Simulation summary

Compound  System  Functional  Remark  Result
a 3-atom Ag cluster on bare RuO2(110)  lowest heaped or upright form  PBEsol  the slab's magnetism may be an artefact  minimum Ag-Ag interatomic distance in the cluster 2.60 Å; minimum distance to surface O atoms 2.10 Å; total Bader charge of the cluster 0.67 e; Hirshfeld net spin population N↑ − N↓ of the cluster 0.0 μ_B; adhesion energy relative to the free cluster frozen in its supported geometry (positive = bound) 3.67 eV
Ag_6/ML-MoSe2 (ML = monolayer)  lowest flat-lying form  r2SCAN+rVV10  the flat form isn't level  minimum Ag-Ag interatomic distance in the cluster 2.67 Å; minimum distance to surface Se atoms 2.67 Å; total Bader charge of the cluster 0.26 e; Hirshfeld net spin population N↑ − N↓ of the cluster 0.0 μ_B; adhesion energy relative to the free cluster frozen in its supported geometry (positive = bound) 2.25 eV